Relaxed structures from a DFT study of Ir(MeCp)(chd) adsorbed on Ir(211) precovered with 1.6 (MeCp) per nm²

They can include metastable forms and reference structures, such as a clean host or a free molecule. Learned potentials proposed many of the starting structures, and made any amorphous part.

A slab (C30H36Ir121), relaxed in rev-vdW-DF2 with the first 60 atoms held:
187
Lattice="13.643 0 0 -2.7286 13.3674 0 0 0 27.5" pbc="T T F"
Ir 6.822 0 6
Ir -0.273 1.337 6
Ir 6.276 2.674 6
Ir -0.819 4.01 6
Ir 5.73 5.347 6
Ir -1.364 6.684 6
Ir 5.184 8.02 6
Ir -1.91 9.357 6
Ir 4.639 10.694 6
Ir -2.456 12.031 6
Ir 2.183 0.446 6.788
Ir 8.732 1.782 6.788
Ir 1.637 3.119 6.788
Ir 8.186 4.456 6.788
Ir 1.091 5.792 6.788
Ir 7.64 7.129 6.788
Ir 0.546 8.466 6.788
Ir 7.094 9.803 6.788
Ir 0 11.139 6.788
Ir 6.549 12.476 6.788
Ir 11.187 0.891 7.575
Ir 4.093 2.228 7.575
Ir 10.642 3.565 7.575
Ir 3.547 4.901 7.575
Ir 10.096 6.238 7.575
Ir 3.002 7.575 7.575
Ir 9.55 8.912 7.575
Ir 2.456 10.248 7.575
Ir 9.004 11.585 7.575
Ir 1.91 12.922 7.575
Ir 0 0 8.363
Ir 6.549 1.337 8.363
Ir -0.546 2.674 8.363
Ir 6.003 4.01 8.363
Ir -1.091 5.347 8.363
Ir 5.457 6.684 8.363
Ir -1.637 8.02 8.363
Ir 4.912 9.357 8.363
Ir -2.183 10.694 8.363
Ir 4.366 12.031 8.363
Ir 9.004 0.446 9.151
Ir 1.91 1.782 9.151
Ir 8.459 3.119 9.151
Ir 1.364 4.456 9.151
Ir 7.913 5.792 9.151
Ir 0.819 7.129 9.151
Ir 7.367 8.466 9.151
Ir 0.273 9.803 9.151
Ir 6.822 11.139 9.151
Ir -0.273 12.476 9.151
Ir 4.366 0.891 9.938
Ir 10.914 2.228 9.938
Ir 3.82 3.565 9.938
Ir 10.369 4.901 9.938
Ir 3.274 6.238 9.938
Ir 9.823 7.575 9.938
Ir 2.729 8.912 9.938
Ir 9.277 10.248 9.938
Ir 2.183 11.585 9.938
Ir 8.732 12.922 9.938
Ir 13.345 1.343 10.735
Ir 6.246 2.664 10.713
Ir 12.81 4.003 10.734
Ir 5.721 5.35 10.705
Ir 12.254 6.682 10.727
Ir 5.164 8.01 10.713
Ir 11.712 9.361 10.716
Ir 4.617 10.678 10.712
Ir 11.16 12.027 10.729
Ir 4.073 13.35 10.693
Ir 6.534 12.461 11.448
Ir 2.153 0.44 11.464
Ir 8.714 1.771 11.455
Ir 1.599 3.113 11.47
Ir 8.166 4.442 11.466
Ir 1.054 5.782 11.458
Ir 7.614 7.138 11.472
Ir 0.519 8.47 11.463
Ir 7.085 9.79 11.464
Ir -0.019 11.132 11.481
Ir 11.185 0.912 12.319
Ir 4.077 2.233 12.273
Ir 10.652 3.537 12.3
Ir 3.549 4.871 12.281
Ir 10.109 6.273 12.284
Ir 3.006 7.592 12.273
Ir 9.556 8.929 12.281
Ir 2.448 10.254 12.276
Ir 9.015 11.605 12.327
Ir 1.904 12.918 12.307
Ir 13.622 0.012 13.122
Ir 6.523 1.282 13.061
Ir 6.009 4.015 13.112
Ir 5.452 6.673 13.114
Ir -1.632 8.055 13.103
Ir 4.918 9.343 13.116
Ir -2.187 10.708 13.139
Ir 4.337 12 13.07
Ir 12.539 5.377 13.258
Ir 13.076 2.657 13.398
Ir 8.914 0.403 13.747
Ir 0.84 7.138 13.745
Ir 6.757 11.115 13.727
Ir 1.922 1.755 13.767
Ir 8.393 3.113 13.774
Ir 1.366 4.46 13.79
Ir 7.869 5.792 13.764
Ir -0.293 12.509 13.775
Ir 7.298 8.436 13.915
Ir 0.214 9.796 13.917
Ir 10.219 4.881 14.487
Ir 3.226 6.228 14.493
Ir 9.758 7.555 14.544
Ir 4.351 0.939 14.629
Ir 3.843 3.609 14.649
Ir 2.674 8.874 14.553
Ir 9.156 10.256 14.565
Ir 2.105 11.591 14.562
Ir 8.515 12.905 14.601
Ir 10.68 2.257 14.807
Ir 6.404 2.593 15.331
C -0.746 5.421 15.426
C -0.409 3.059 15.6
C 0.338 4.382 15.587
H -0.5 6.446 15.748
C 8.428 0.116 15.769
H 1.16 1.55 15.897
H 4.982 12.662 15.886
C 11.635 4.869 16.003
C 11.876 3.397 16.136
C 7.536 8.419 16.093
C 0.438 9.797 16.091
C 7.119 13.207 16.249
H 13.182 1.001 16.277
C 7.975 1.454 16.334
C 0.197 1.881 16.333
C 8.676 7.485 16.38
C 1.543 8.82 16.38
C 8.106 9.772 16.382
C 1.056 11.134 16.381
H 1.005 4.555 16.454
H 6.552 8.166 16.503
H -0.554 9.582 16.51
C 3.313 2.807 16.611
C 9.874 8.249 16.632
C 2.464 10.965 16.643
H 2.803 0.728 16.746
C 10.333 1.156 16.697
C 3.698 1.361 16.654
C 9.281 2.143 16.659
H 1.338 7.809 16.74
C 2.774 9.52 16.663
C 9.52 9.688 16.667
H 7.467 10.577 16.743
H 0.459 11.969 16.749
H 2.279 3.081 16.814
C 4.33 3.79 16.793
H 8.504 6.474 16.753
H 11.225 5.396 16.879
H 8.708 4.189 17.033
H 7.261 12.372 16.952
H 4.047 4.809 17.087
H 10.763 7.867 17.141
H 4.87 9.496 17.132
H 11.343 10.778 17.069
H 11.731 3.026 17.156
C 5.664 3.272 17.185
H 3.093 11.679 17.178
H 7.475 1.263 17.306
H 4.073 7.91 17.281
H 5.455 0.291 17.361
H 11.187 1.217 17.373
H 0.379 2.14 17.396
C 3.942 8.991 17.44
H 9.856 11.689 17.391
H 6.364 4.078 17.466
C 10.315 10.692 17.453
C 9.18 3.345 17.56
C 4.72 1.006 17.758
H 10.133 3.681 17.98
C 5.465 2.237 18.295
H 8.524 3.082 18.41
H 3.8 9.175 18.521
H 10.371 10.392 18.516
H 4.196 0.494 18.587
H 6.42 1.938 18.756
H 4.869 2.707 19.101

A slab (C30H36Ir121), relaxed in rev-vdW-DF2 with the first 60 atoms held:
187
Lattice="13.643 0 0 -2.7286 13.3674 0 0 0 27.5" pbc="T T F"
Ir 6.822 0 6
Ir -0.273 1.337 6
Ir 6.276 2.674 6
Ir -0.819 4.01 6
Ir 5.73 5.347 6
Ir -1.364 6.684 6
Ir 5.184 8.02 6
Ir -1.91 9.357 6
Ir 4.639 10.694 6
Ir -2.456 12.031 6
Ir 2.183 0.446 6.788
Ir 8.732 1.782 6.788
Ir 1.637 3.119 6.788
Ir 8.186 4.456 6.788
Ir 1.091 5.792 6.788
Ir 7.64 7.129 6.788
Ir 0.546 8.466 6.788
Ir 7.094 9.803 6.788
Ir 0 11.139 6.788
Ir 6.549 12.476 6.788
Ir 11.187 0.891 7.575
Ir 4.093 2.228 7.575
Ir 10.642 3.565 7.575
Ir 3.547 4.901 7.575
Ir 10.096 6.238 7.575
Ir 3.002 7.575 7.575
Ir 9.55 8.912 7.575
Ir 2.456 10.248 7.575
Ir 9.004 11.585 7.575
Ir 1.91 12.922 7.575
Ir 0 0 8.363
Ir 6.549 1.337 8.363
Ir -0.546 2.674 8.363
Ir 6.003 4.01 8.363
Ir -1.091 5.347 8.363
Ir 5.457 6.684 8.363
Ir -1.637 8.02 8.363
Ir 4.912 9.357 8.363
Ir -2.183 10.694 8.363
Ir 4.366 12.031 8.363
Ir 9.004 0.446 9.151
Ir 1.91 1.782 9.151
Ir 8.459 3.119 9.151
Ir 1.364 4.456 9.151
Ir 7.913 5.792 9.151
Ir 0.819 7.129 9.151
Ir 7.367 8.466 9.151
Ir 0.273 9.803 9.151
Ir 6.822 11.139 9.151
Ir -0.273 12.476 9.151
Ir 4.366 0.891 9.938
Ir 10.914 2.228 9.938
Ir 3.82 3.565 9.938
Ir 10.369 4.901 9.938
Ir 3.274 6.238 9.938
Ir 9.823 7.575 9.938
Ir 2.729 8.912 9.938
Ir 9.277 10.248 9.938
Ir 2.183 11.585 9.938
Ir 8.732 12.922 9.938
Ir 6.788 0.007 10.705
Ir 13.347 1.337 10.722
Ir 6.253 2.673 10.713
Ir 12.803 4.008 10.727
Ir 5.705 5.338 10.73
Ir 12.257 6.675 10.737
Ir 5.164 8.008 10.714
Ir 11.707 9.353 10.738
Ir 4.613 10.679 10.708
Ir 11.162 12.025 10.72
Ir 6.516 12.473 11.443
Ir 2.153 0.445 11.457
Ir 8.7 1.791 11.468
Ir 1.615 3.127 11.476
Ir 8.171 4.448 11.471
Ir 1.075 5.78 11.478
Ir 7.624 7.125 11.477
Ir 0.519 8.45 11.462
Ir 7.077 9.763 11.476
Ir -0.028 11.131 11.459
Ir 11.201 0.908 12.271
Ir 4.096 2.254 12.283
Ir 10.645 3.57 12.285
Ir 3.542 4.911 12.288
Ir 10.104 6.23 12.317
Ir 3.003 7.583 12.32
Ir 9.546 8.895 12.273
Ir 2.445 10.248 12.289
Ir 9.007 11.57 12.254
Ir 1.913 12.901 12.283
Ir 6.531 1.337 13.123
Ir -0.538 2.679 13.128
Ir 5.992 3.995 13.12
Ir -1.084 5.347 13.136
Ir 5.452 6.683 13.115
Ir 4.912 9.345 13.07
Ir 4.356 12.047 13.052
Ir -2.727 13.364 13.133
Ir -1.639 8.022 13.188
Ir 11.454 10.702 13.189
Ir 8.976 0.398 13.743
Ir 7.851 5.759 13.736
Ir 6.761 11.166 13.718
Ir 1.879 1.748 13.764
Ir 0.796 7.151 13.769
Ir 0.242 9.811 13.761
Ir -0.268 12.474 13.782
Ir 8.388 3.078 13.894
Ir 1.307 4.441 13.92
Ir 7.308 8.458 13.967
Ir 4.266 0.882 14.495
Ir 10.837 2.158 14.544
Ir 9.202 10.317 14.547
Ir 8.631 12.89 14.473
Ir 3.745 3.513 14.572
Ir 10.258 4.868 14.571
Ir 3.196 6.245 14.558
Ir 9.8 7.549 14.561
Ir 2.69 8.949 14.594
Ir 2.18 11.653 14.646
H 5.226 11.281 15.829
Ir 11.194 9.322 15.876
C 8.583 3.002 16.062
C 1.514 4.497 16.094
C 7.453 7.733 16.1
C 7.124 9.122 16.056
C 4.224 10.952 16.108
H -0.343 11.117 16.137
H 6.724 6.933 16.245
H 0.235 8.601 16.206
H 6.128 9.505 16.23
C 3.808 9.565 16.302
H 6.903 0.405 16.406
C 9.705 2.054 16.362
C 2.625 3.532 16.404
C 9.164 4.346 16.357
C 2.117 5.841 16.372
C 8.317 9.944 16.447
H 7.59 2.77 16.465
H 0.517 4.295 16.505
C 8.894 7.614 16.47
C 3.21 11.854 16.549
C 3.524 5.696 16.647
H 4.494 8.769 16.592
H 9.52 1.035 16.71
C 10.915 2.78 16.668
C 10.571 4.223 16.654
C 3.848 4.253 16.678
H 8.518 5.145 16.713
H 1.506 6.676 16.718
C 2.418 9.603 16.692
H 2.421 2.528 16.782
C -0.548 9.02 16.835
C -0.866 10.428 16.799
C 2.031 11.042 16.759
C 9.349 8.963 16.932
H 7.297 11.817 16.861
H 5.277 0.445 17.136
H 13.035 2.619 17.068
H 5.954 4.241 17.113
H 9.202 6.777 17.101
C 3.482 13.232 17.071
H 11.162 4.958 17.207
H 4.133 6.425 17.189
H 1.963 8.854 17.34
C 8.031 11.142 17.33
H 1.192 11.404 17.346
H 11.218 11.807 17.309
H 12.113 1.135 17.363
C 12.077 2.231 17.444
H 5.154 2.671 17.352
H -1.409 7.133 17.415
C 5.028 3.756 17.459
C -1.485 8.219 17.548
C -2.048 10.796 17.495
H 8.941 11.726 17.522
H 9.552 9.032 18.005
H 3.93 13.175 18.08
H 7.618 10.814 18.306
H 11.992 2.506 18.511
H 4.904 3.991 18.532
C 11.683 8.703 18.904
C 11.366 10.216 18.876
H 10.809 8.118 19.233
H 10.336 10.413 19.209
H -1.166 8.487 19.641
H -1.627 10.761 19.582

A slab (C30H36Ir121), relaxed in rev-vdW-DF2 with the first 60 atoms held:
187
Lattice="13.643 0 0 -2.7286 13.3674 0 0 0 27.5" pbc="T T F"
Ir 6.822 0 6
Ir -0.273 1.337 6
Ir 6.276 2.674 6
Ir -0.819 4.01 6
Ir 5.73 5.347 6
Ir -1.364 6.684 6
Ir 5.184 8.02 6
Ir -1.91 9.357 6
Ir 4.639 10.694 6
Ir -2.456 12.031 6
Ir 2.183 0.446 6.788
Ir 8.732 1.782 6.788
Ir 1.637 3.119 6.788
Ir 8.186 4.456 6.788
Ir 1.091 5.792 6.788
Ir 7.64 7.129 6.788
Ir 0.546 8.466 6.788
Ir 7.094 9.803 6.788
Ir 0 11.139 6.788
Ir 6.549 12.476 6.788
Ir 11.187 0.891 7.575
Ir 4.093 2.228 7.575
Ir 10.642 3.565 7.575
Ir 3.547 4.901 7.575
Ir 10.096 6.238 7.575
Ir 3.002 7.575 7.575
Ir 9.55 8.912 7.575
Ir 2.456 10.248 7.575
Ir 9.004 11.585 7.575
Ir 1.91 12.922 7.575
Ir 0 0 8.363
Ir 6.549 1.337 8.363
Ir -0.546 2.674 8.363
Ir 6.003 4.01 8.363
Ir -1.091 5.347 8.363
Ir 5.457 6.684 8.363
Ir -1.637 8.02 8.363
Ir 4.912 9.357 8.363
Ir -2.183 10.694 8.363
Ir 4.366 12.031 8.363
Ir 9.004 0.446 9.151
Ir 1.91 1.782 9.151
Ir 8.459 3.119 9.151
Ir 1.364 4.456 9.151
Ir 7.913 5.792 9.151
Ir 0.819 7.129 9.151
Ir 7.367 8.466 9.151
Ir 0.273 9.803 9.151
Ir 6.822 11.139 9.151
Ir -0.273 12.476 9.151
Ir 4.366 0.891 9.938
Ir 10.914 2.228 9.938
Ir 3.82 3.565 9.938
Ir 10.369 4.901 9.938
Ir 3.274 6.238 9.938
Ir 9.823 7.575 9.938
Ir 2.729 8.912 9.938
Ir 9.277 10.248 9.938
Ir 2.183 11.585 9.938
Ir 8.732 12.922 9.938
Ir 13.344 1.343 10.736
Ir 6.247 2.665 10.715
Ir 12.81 4.002 10.735
Ir 5.72 5.346 10.7
Ir 12.251 6.679 10.725
Ir 5.158 8.009 10.712
Ir 11.71 9.36 10.713
Ir 4.613 10.681 10.707
Ir 11.159 12.03 10.727
Ir 4.074 13.351 10.691
Ir 7.617 7.125 11.449
Ir 7.08 9.803 11.442
Ir 6.534 12.467 11.446
Ir 2.152 0.442 11.465
Ir 8.712 1.771 11.459
Ir 1.598 3.113 11.47
Ir 8.167 4.436 11.465
Ir 1.053 5.781 11.46
Ir 0.514 8.471 11.469
Ir -0.024 11.128 11.49
Ir 11.182 0.908 12.321
Ir 4.078 2.237 12.274
Ir 10.649 3.536 12.305
Ir 3.547 4.878 12.278
Ir 10.101 6.271 12.292
Ir 3.001 7.597 12.271
Ir 9.556 8.929 12.288
Ir 2.443 10.254 12.27
Ir 9.013 11.601 12.335
Ir 1.905 12.923 12.3
Ir 13.624 0.015 13.124
Ir 6.524 1.282 13.06
Ir 6.012 4.022 13.112
Ir 5.458 6.671 13.12
Ir -1.634 8.05 13.098
Ir 4.918 9.349 13.12
Ir -2.182 10.707 13.125
Ir 4.343 11.998 13.063
Ir 12.533 5.366 13.243
Ir 13.072 2.654 13.396
Ir 8.914 0.399 13.744
Ir 0.838 7.145 13.747
Ir 7.299 8.454 13.75
Ir 6.773 11.09 13.742
Ir 1.922 1.754 13.768
Ir 8.39 3.119 13.777
Ir 1.361 4.464 13.792
Ir 7.869 5.826 13.785
Ir -0.289 12.508 13.777
Ir 0.228 9.784 13.963
Ir 10.203 4.884 14.493
Ir 3.227 6.23 14.488
Ir 2.117 11.599 14.543
Ir 4.35 0.946 14.63
Ir 3.839 3.614 14.645
Ir 9.762 7.587 14.563
Ir 2.701 8.868 14.56
Ir 9.219 10.256 14.587
Ir 8.51 12.896 14.604
Ir 10.673 2.248 14.809
Ir 6.4 2.596 15.329
C -0.785 5.397 15.402
C -0.419 3.049 15.599
C 0.316 4.379 15.578
H -0.56 6.433 15.69
C 8.409 0.109 15.759
H 1.165 1.553 15.893
H 4.956 12.662 15.868
C 11.613 4.843 16.012
C 11.868 3.376 16.145
C 0.572 9.813 16.16
C 7.093 13.183 16.241
H 13.192 0.992 16.282
C 7.968 1.448 16.327
C 0.201 1.878 16.332
C 10.639 8.347 16.376
C 10.409 9.819 16.371
C 1.152 11.177 16.401
H 0.971 4.564 16.453
C 1.713 8.865 16.464
H 11.211 10.546 16.5
C 3.309 2.827 16.608
H 11.619 7.913 16.585
H -0.395 9.585 16.629
C 2.925 9.642 16.602
C 2.578 11.069 16.607
H 2.802 0.747 16.748
C 10.321 1.124 16.695
C 3.696 1.381 16.656
C 9.28 2.126 16.656
C 9.372 7.726 16.729
H 2.276 3.103 16.815
C 4.329 3.809 16.785
H 6.562 7.639 16.797
C 9.034 10.039 16.77
H 0.537 11.999 16.768
H 11.225 5.37 16.899
H 0.694 6.989 16.907
C 8.392 8.765 16.905
H 7.216 12.323 16.917
H 8.734 4.18 17.035
H 6.343 9.403 16.953
H 4.048 4.829 17.076
H 9.234 6.718 17.12
H 3.828 9.26 17.083
H 3.202 11.812 17.102
H 11.729 2.997 17.163
C 5.663 3.292 17.177
H 8.633 10.959 17.19
H 7.462 1.26 17.298
H 2.427 7.007 17.297
C 1.51 7.618 17.28
C 6.964 8.551 17.266
H 5.443 0.312 17.387
H 11.176 1.178 17.371
H 0.385 2.142 17.394
H 6.367 4.099 17.448
C 9.184 3.324 17.564
C 4.711 1.036 17.77
H 10.136 3.639 18.001
C 5.463 2.268 18.296
H 1.267 7.902 18.322
H 8.511 3.065 18.402
H 6.868 8.438 18.362
H 4.181 0.538 18.602
H 6.419 1.967 18.755
H 4.873 2.747 19.101

A slab (C30H36Ir121), relaxed in rev-vdW-DF2 with the first 60 atoms held:
187
Lattice="13.643 0 0 -2.7286 13.3674 0 0 0 27.5" pbc="T T F"
Ir 6.822 0 6
Ir -0.273 1.337 6
Ir 6.276 2.674 6
Ir -0.819 4.01 6
Ir 5.73 5.347 6
Ir -1.364 6.684 6
Ir 5.184 8.02 6
Ir -1.91 9.357 6
Ir 4.639 10.694 6
Ir -2.456 12.031 6
Ir 2.183 0.446 6.788
Ir 8.732 1.782 6.788
Ir 1.637 3.119 6.788
Ir 8.186 4.456 6.788
Ir 1.091 5.792 6.788
Ir 7.64 7.129 6.788
Ir 0.546 8.466 6.788
Ir 7.094 9.803 6.788
Ir 0 11.139 6.788
Ir 6.549 12.476 6.788
Ir 11.187 0.891 7.575
Ir 4.093 2.228 7.575
Ir 10.642 3.565 7.575
Ir 3.547 4.901 7.575
Ir 10.096 6.238 7.575
Ir 3.002 7.575 7.575
Ir 9.55 8.912 7.575
Ir 2.456 10.248 7.575
Ir 9.004 11.585 7.575
Ir 1.91 12.922 7.575
Ir 0 0 8.363
Ir 6.549 1.337 8.363
Ir -0.546 2.674 8.363
Ir 6.003 4.01 8.363
Ir -1.091 5.347 8.363
Ir 5.457 6.684 8.363
Ir -1.637 8.02 8.363
Ir 4.912 9.357 8.363
Ir -2.183 10.694 8.363
Ir 4.366 12.031 8.363
Ir 9.004 0.446 9.151
Ir 1.91 1.782 9.151
Ir 8.459 3.119 9.151
Ir 1.364 4.456 9.151
Ir 7.913 5.792 9.151
Ir 0.819 7.129 9.151
Ir 7.367 8.466 9.151
Ir 0.273 9.803 9.151
Ir 6.822 11.139 9.151
Ir -0.273 12.476 9.151
Ir 4.366 0.891 9.938
Ir 10.914 2.228 9.938
Ir 3.82 3.565 9.938
Ir 10.369 4.901 9.938
Ir 3.274 6.238 9.938
Ir 9.823 7.575 9.938
Ir 2.729 8.912 9.938
Ir 9.277 10.248 9.938
Ir 2.183 11.585 9.938
Ir 8.732 12.922 9.938
Ir 6.789 0.006 10.704
Ir 13.345 1.338 10.723
Ir 6.253 2.673 10.712
Ir 12.803 4.008 10.727
Ir 5.705 5.339 10.73
Ir 12.257 6.676 10.737
Ir 5.164 8.009 10.713
Ir 11.707 9.354 10.738
Ir 4.614 10.679 10.709
Ir 11.162 12.026 10.719
Ir 6.516 12.473 11.443
Ir 2.152 0.444 11.455
Ir 8.7 1.79 11.467
Ir 1.614 3.128 11.475
Ir 8.17 4.449 11.471
Ir 1.075 5.779 11.479
Ir 7.625 7.125 11.476
Ir 0.521 8.449 11.462
Ir 7.078 9.763 11.478
Ir -0.028 11.129 11.458
Ir 11.2 0.91 12.274
Ir 4.096 2.256 12.28
Ir 10.646 3.57 12.287
Ir 3.541 4.908 12.288
Ir 10.105 6.231 12.316
Ir 3.004 7.582 12.321
Ir 9.547 8.896 12.273
Ir 2.445 10.247 12.291
Ir 9.006 11.571 12.256
Ir 1.912 12.902 12.279
Ir 6.531 1.337 13.119
Ir -0.54 2.681 13.131
Ir 5.99 3.995 13.119
Ir -1.081 5.347 13.139
Ir 5.454 6.683 13.114
Ir 4.914 9.346 13.07
Ir 4.353 12.046 13.054
Ir -2.727 13.361 13.134
Ir -1.635 8.021 13.184
Ir 11.454 10.702 13.19
Ir 8.974 0.398 13.743
Ir 7.852 5.763 13.733
Ir 6.759 11.168 13.721
Ir 1.879 1.748 13.756
Ir 0.802 7.149 13.772
Ir 0.243 9.809 13.763
Ir -0.268 12.475 13.78
Ir 8.386 3.08 13.885
Ir 1.31 4.44 13.928
Ir 7.312 8.459 13.966
Ir 4.271 0.878 14.49
Ir 9.198 10.317 14.548
Ir 8.63 12.893 14.475
Ir 10.827 2.159 14.553
Ir 3.742 3.499 14.581
Ir 10.253 4.868 14.572
Ir 3.207 6.24 14.559
Ir 9.812 7.552 14.561
Ir 2.699 8.949 14.597
Ir 2.171 11.648 14.638
Ir 11.199 9.354 15.873
H 5.273 11.233 15.866
C 8.545 3.015 16.05
C 1.539 4.505 16.106
C 7.481 7.712 16.104
C 7.133 9.096 16.06
C 4.264 10.916 16.136
H 6.76 6.902 16.242
H 0.267 8.707 16.166
H 6.134 9.463 16.242
H -0.387 11.209 16.181
C 9.126 4.358 16.346
C 3.825 9.542 16.323
H 6.977 0.364 16.363
C 9.664 2.064 16.359
H 7.545 2.789 16.444
C 2.623 3.503 16.431
C 2.164 5.839 16.385
C 8.318 9.932 16.449
H 1.493 1.655 16.547
H 0.539 4.321 16.521
C 8.921 7.608 16.473
C 3.247 11.836 16.529
C 3.573 5.669 16.649
H 4.492 8.727 16.602
H 9.477 1.046 16.707
C 10.87 2.792 16.679
C 3.857 4.222 16.66
C 10.528 4.235 16.66
H 8.476 5.159 16.688
H 1.569 6.68 16.743
C 2.43 9.598 16.692
C 2.055 11.041 16.745
C -0.527 9.084 16.808
C -0.885 10.481 16.82
C 9.362 8.961 16.933
H 7.297 11.807 16.864
C 3.543 13.218 17.034
H 5.355 0.46 17.087
C 2.269 2.206 17.106
H 9.24 6.772 17.1
H 3.144 1.545 17.195
H 12.971 2.699 17.162
H 4.718 3.801 17.184
H 11.113 4.969 17.22
H 4.203 6.39 17.174
H -1.32 7.148 17.315
H 1.962 8.855 17.339
C 8.024 11.124 17.336
H 1.224 11.413 17.34
H 12.105 1.163 17.359
H 11.16 11.788 17.402
C 12.018 2.253 17.48
C -1.434 8.224 17.493
C -2.07 10.783 17.541
H 8.934 11.705 17.542
H 9.566 9.033 18.006
H 3.988 13.165 18.044
H 1.88 2.413 18.121
H 7.6 10.792 18.305
H 11.878 2.481 18.553
C 11.718 8.636 18.866
C 11.385 10.145 18.905
H 10.847 8.028 19.156
H 10.364 10.318 19.276
H -1.137 8.393 19.602
H -1.592 10.671 19.613

A slab (C30H36Ir121), relaxed in rev-vdW-DF2 with the first 60 atoms held:
187
Lattice="13.643 0 0 -2.7286 13.3674 0 0 0 32.5" pbc="T T F"
Ir 6.822 0 6
Ir -0.273 1.337 6
Ir 6.276 2.674 6
Ir -0.819 4.01 6
Ir 5.73 5.347 6
Ir -1.364 6.684 6
Ir 5.184 8.02 6
Ir -1.91 9.357 6
Ir 4.639 10.694 6
Ir -2.456 12.031 6
Ir 2.183 0.446 6.788
Ir 8.732 1.782 6.788
Ir 1.637 3.119 6.788
Ir 8.186 4.456 6.788
Ir 1.091 5.792 6.788
Ir 7.64 7.129 6.788
Ir 0.546 8.466 6.788
Ir 7.094 9.803 6.788
Ir 0 11.139 6.788
Ir 6.549 12.476 6.788
Ir 11.187 0.891 7.575
Ir 4.093 2.228 7.575
Ir 10.642 3.565 7.575
Ir 3.547 4.901 7.575
Ir 10.096 6.238 7.575
Ir 3.002 7.575 7.575
Ir 9.55 8.912 7.575
Ir 2.456 10.248 7.575
Ir 9.004 11.585 7.575
Ir 1.91 12.922 7.575
Ir 0 0 8.363
Ir 6.549 1.337 8.363
Ir -0.546 2.674 8.363
Ir 6.003 4.01 8.363
Ir -1.091 5.347 8.363
Ir 5.457 6.684 8.363
Ir -1.637 8.02 8.363
Ir 4.912 9.357 8.363
Ir -2.183 10.694 8.363
Ir 4.366 12.031 8.363
Ir 9.004 0.446 9.151
Ir 1.91 1.782 9.151
Ir 8.459 3.119 9.151
Ir 1.364 4.456 9.151
Ir 7.913 5.792 9.151
Ir 0.819 7.129 9.151
Ir 7.367 8.466 9.151
Ir 0.273 9.803 9.151
Ir 6.822 11.139 9.151
Ir -0.273 12.476 9.151
Ir 4.366 0.891 9.938
Ir 10.914 2.228 9.938
Ir 3.82 3.565 9.938
Ir 10.369 4.901 9.938
Ir 3.274 6.238 9.938
Ir 9.823 7.575 9.938
Ir 2.729 8.912 9.938
Ir 9.277 10.248 9.938
Ir 2.183 11.585 9.938
Ir 8.732 12.922 9.938
Ir 13.347 1.328 10.731
Ir 6.251 2.657 10.724
Ir 12.8 4.005 10.721
Ir 5.7 5.341 10.719
Ir 12.254 6.677 10.715
Ir 5.155 8.021 10.712
Ir 11.707 9.36 10.721
Ir 4.614 10.695 10.725
Ir 11.169 12.027 10.724
Ir 4.071 13.364 10.729
Ir 2.17 0.434 11.479
Ir 8.713 1.765 11.477
Ir 1.622 3.105 11.454
Ir 8.152 4.441 11.458
Ir 1.063 5.781 11.45
Ir 7.604 7.122 11.453
Ir 0.514 8.466 11.454
Ir 7.059 9.807 11.455
Ir -0.028 11.146 11.478
Ir 6.525 12.483 11.478
Ir 10.1 6.23 12.247
Ir 11.191 0.892 12.288
Ir 4.1 2.227 12.331
Ir 10.651 3.543 12.28
Ir 3.549 4.896 12.298
Ir 3.001 7.557 12.274
Ir 9.55 8.922 12.251
Ir 2.465 10.262 12.275
Ir 9.011 11.612 12.286
Ir 1.912 12.927 12.287
Ir 0.007 0.007 13.134
Ir 6.558 1.336 13.136
Ir -0.544 2.671 13.136
Ir 5.998 4.006 13.099
Ir 12.539 5.343 13.144
Ir 5.449 6.691 13.095
Ir 11.992 8.01 13.135
Ir 4.902 9.352 13.144
Ir 11.449 10.699 13.144
Ir 4.37 12.036 13.128
Ir 1.877 1.804 13.768
Ir 8.427 3.152 13.766
Ir 1.303 4.453 13.753
Ir 7.88 5.797 13.789
Ir 0.783 7.121 13.77
Ir 7.342 8.455 13.778
Ir 0.237 9.757 13.756
Ir 6.8 11.093 13.766
Ir 8.951 0.441 13.916
Ir -0.331 12.454 13.912
Ir 10.265 4.931 14.495
Ir 9.725 7.559 14.492
Ir 2.624 8.877 14.486
Ir 9.188 10.184 14.498
Ir 2.102 11.512 14.548
Ir 4.287 0.873 14.568
Ir 10.832 2.258 14.559
Ir 3.749 3.575 14.596
Ir 3.196 6.259 14.591
Ir 8.652 12.867 14.564
H 6.894 5.606 15.794
C 9.159 0.501 16.095
C -0.111 12.46 16.094
C 3.265 0.413 16.393
C 9.793 1.831 16.388
C 0.967 11.459 16.375
C 7.518 12.876 16.393
H 8.156 0.314 16.5
H -1.11 12.262 16.496
C 4.672 0.21 16.642
C 11.198 1.646 16.644
C 2.968 4.076 16.561
C 2.663 5.537 16.562
C 11.487 0.195 16.67
C 4.408 3.94 16.656
C 4.987 5.261 16.697
C 3.929 6.236 16.665
H 0.734 10.447 16.712
C 2.218 12.122 16.66
H 2.687 1.252 16.782
H 9.209 2.677 16.755
C 6.418 5.559 16.824
H 7.292 11.871 16.758
H 2.249 3.348 16.94
H 1.712 5.928 16.922
H 4.947 3.064 17.016
H 4.067 7.264 17
H 4.335 11.857 17.016
H 13.58 0.157 17.149
H 5.325 0.91 17.169
H 11.844 2.366 17.151
H 6.609 6.543 17.274
H 10.043 11.937 17.281
H 6.967 4.77 17.358
H 3.344 10.431 17.37
C 3.367 11.529 17.423
C 9.921 13.018 17.446
H 3.322 11.833 18.485
H 9.775 13.197 18.526
H 11.308 3.548 19.245
H 10.748 1.305 19.606
H 1.234 2.937 20.197
C 11.387 3.281 20.317
C 0.225 2.63 20.481
H 0.611 0.447 20.597
C 11.016 1.808 20.556
C -0.117 1.254 20.708
C 12.798 3.546 20.814
H 10.691 3.948 20.85
H -0.564 4.604 20.86
C 12.179 1.085 21.218
H 10.132 1.729 21.208
H 11.94 0.087 21.602
Ir -0.316 2.342 22.515
H 2.811 0.758 23.635
H 2.175 3.438 23.85
H -1.219 12.939 23.896
C 1.205 3.004 24.08
H -0.15 4.8 24.114
C -0.028 3.723 24.21
C 1.95 0.507 24.271
C 0.943 1.612 24.278
C 13.178 1.477 24.53
C 12.569 2.785 24.522
H 12.665 0.54 24.734
H 11.533 3.019 24.743
H 2.329 0.314 25.288
